DFT results

We ran PET-OMAD-S (machine-learned potential) on rhombohedral AuAgCd6 (R-3m) and found that its elastic stiffness constant C11 is 113.9 GPa, its elastic stiffness constant C12 is 72.38 GPa, its elastic stiffness constant C13 is 58.72 GPa, its elastic stiffness constant C33 is 126.7 GPa and its elastic stiffness constant C44 is 7.48 GPa.
We ran PET-OMat-S (machine-learned potential) on GaBAsSb (R3m) and found that its elastic stiffness constant C11 is 123.6 GPa, its elastic stiffness constant C12 is 44.09 GPa, its elastic stiffness constant C13 is 28.64 GPa, its elastic stiffness constant C33 is 82.65 GPa and its elastic stiffness constant C44 is -8.17 GPa.
When cubic YIr (Pm-3m) (fixed LuIr cell) is calculated with rVV10 (remark: doubtful: differences from other cells or methods may come from unequal k-meshes, smearings or other settings), the elastic stiffness constant C11 is 88.54 GPa and the elastic stiffness constant C12 is 207.5 GPa.
We ran SevenNet-l3i5 (machine-learned potential) on rhombohedral EuLiO2 (R-3m) and found that its elastic stiffness constant C11 is 131.8 GPa, its elastic stiffness constant C12 is 50.24 GPa, its elastic stiffness constant C13 is 32.52 GPa, its elastic stiffness constant C33 is 165.4 GPa and its elastic stiffness constant C44 is -2.19 GPa.